First-principles data

Formula; Space group; Method; g(E_F) [per eV per atom]
Ba6Sb3O2; I4/mmm; r2SCAN+rVV10; 0.57
Ca6Mg2P; Fm-3m; r2SCAN meta-GGA; 0.77
Pd2RhTi; P4/mmm; r2SCAN meta-GGA; 0.84
Rh3Te2; Ibam; r2SCAN meta-GGA; 0.67
Ir12CoMn3; P4/mmm; r2SCAN meta-GGA; 0.87
Zn7Mg2La3; R-3m; r2SCAN meta-GGA; 0.68
Sn3Rh9Y3Ge2; P-62m; r2SCAN meta-GGA; 0.19
Al4Sr7Si9; Fmm2; r2SCAN meta-GGA; 0.32
Mo2V6Ti; C2/m; r2SCAN meta-GGA; 1.21
Zn2LaCa2; Cmcm; r2SCAN meta-GGA; 0.61
IrNiSc; Imma; r2SCAN meta-GGA; 0.88
TiRhAs; P-62m; r2SCAN meta-GGA; 0.44